{"compound": "amine-functionalized monoclinic HfO2(001) bearing 3.8 bridging NH2 and 3.8 bridging OH groups per square nanometer", "system": "surface Hf atom (bonded to 5 O and N, and to N of the adsorbate; 1.1 Å below the adsorbate-free surface's top heavy atom) beside the adsorbed product of the step N-H* + Hf(NMe2)4 → N-Hf(NMe2)3* + HNMe2, coverage = 0.95/nm2", "method": "HSE06 ΔSCF on r²SCAN+rVV10 geometries", "remark": "its lab check passed, but had no case like this; the surface is metastable, as it has a lower form; the product may have lower forms; less sure for a transition metal in a compound", "core-level Hf 4f7/2 binding-energy shift (relative to the substrate's own line) [eV]": -0.22}